Within r2SCAN+rVV10, trigonal Cu3FrS2 in P-3m1, #164 is found to have a hull distance of 11 meV per atom, a calculated density of 4.85 g/cm³ and an E_form (SOC) of -0.563 eV/atom.
full-Heusler Ni2SnZr was studied in DFT-r2SCAN, where its Ni 3d partial density of states at the Fermi level per eV per Ni atom equals 0.54, its Zr 4d partial density of states at the Fermi level per eV per Zr atom equals 0.57, its Sn 5s partial density of states at the Fermi level per eV per Sn atom equals 0.015 and its Sn 5p partial density of states at the Fermi level per eV per Sn atom equals 0.22.
monoclinic Ca2In7Sn2 in C2/m, #12 was studied in DFT-r2SCAN, where its incompressibility equals 41 GPa.
CrNi6Zn3 in P21/m was studied in DFT-r2SCAN, where its Bader partial charge averaged over Cr sites equals 0.75 e, its Bader partial charge averaged over Ni sites equals -0.24 e and its Bader partial charge averaged over Zn sites equals 0.23 e.
monoclinic ordered Rb1.5Li0.5NpSe3 in C2/m, #12 was studied in r2SCAN+rVV10 shifted to the HSE06 gap, where its refractive index at 589 nm normal to the ab plane equals 2.28, its n(589 nm) at 28° from the b axis equals 2.53 and its n(589 nm) at 28° from the a axis equals 2.56.
tetragonal Li2O4Tc in I-42d, #122 was studied in r2SCAN shifted to the HSE06 gap, where its RI (long-wavelength limit) equals 2.02, its high-frequency dielectric constant ε_∞ equals 4.07, its refractive index at 589 nm equals 1.75, its birefringence Δn at long wavelengths equals 0.079, its birefringence (λ = 589 nm) equals 0.100 and its E_onset (direct absorption, α = 1/μm) equals 1.60 eV.
Within DFT-r2SCAN, rhombohedral CoNa3S8Sn3 in R-3m, #166 is found to have an unsigned on-site spin magnetic moment (Co, w/ SOC) of 2.25 μ_B.
Within DFT-r2SCAN, Mg2PdGa3 in P63/mmc is found to have an interband ε_2 at 0.5 eV of 56, an interband ε_2 at 0.75 eV of 38, an interband ε_2 at 1 eV of 51, an interband ε_2 at 1.25 eV of 58, an interband ε_2 at 1.5 eV of 44 and an interband ε_2 at 2 eV of 29.